Simulation summary

[HSE06+BSE] SrThCl6 (R-3, rhombohedral), +2.25% shear deformation between [11-20] and [0001] (remark: doubtful: the k-points may have missed a band edge, or a crossing of bands): E_opt (first bright exciton) = 4.916 eV, refractive index at 589 nm including excitonic effects = 1.803